Computed values

Sr4Sb2O in I4mm, tetragonal; SCAN+rVV10; electron band mass 0.24 mₑ
EuIn2O4 in C2/m, monoclinic; PBEsol; net magnetization 0.93 μ_B/atom
Ca2MgAg3 in P-3m1, trigonal, (10-10) surface plane, film 4.3 angstroms in thickness; HSE06 (remark: doubtful: it includes the strain energy of another functional's geometry); surface energy 0.70 J m-2
LaAl3O6 in C2/c, monoclinic, La-site Y, sublattice concentration 1/4; PBEsol; substitution energy 0.02 eV
Cd2Hg3S2Te3 in R3m, rhombohedral; Stillinger-Weber (force field) (remark: without LO-TO splitting); highest optical phonon frequency at Γ 344 cm^-1
3R β-CuCNS in R3m, Ga substituting for C, 1 in 8; r2SCAN+rVV10 (remark: doubtful: it includes the strain energy of another functional's geometry); substitution energy 1.67 eV
Cd5ZnS3Te3 in Cm, monoclinic, Cd-site Hg (site 2 of 5), sublattice concentration 1/15; r2SCAN; substitution energy 1.08 eV
ZrCo2As2 in P4/nmm, tetragonal, (100) surface plane, film 7.9 angstroms in thickness; PBEsol; net magnetization 0.07 μ_B/atom
CsRbCa2H6 in Fm-3m, cubic; vdW-DF; ΔH_f -0.62 eV per atom
MnHg3Se4 in P-43m, Au substituting for Mn, 1 in 4; MVS; DOS near E_F (about ±0.4 eV) 0.213 states/eV per atom; spin polarisation of the electronic states near the Fermi level 43.06 %; net spin magnetisation per cell 14.01 Bohr magnetons; largest atomic spin magnetic moment 4.380 Bohr magnetons
SrAu4Sn in F-43m, cubic, Sr-site K, sublattice concentration 1/4; HSE06 (remark: doubtful: it includes the strain energy of another functional's geometry); substitution energy 1.86 eV
Pu3Ga in Pm-3m, cubic, (311) surface plane, film 4.0 angstroms in thickness; LDA (remark: not the ground state); calculated VBM–CBM gap 0.00 eV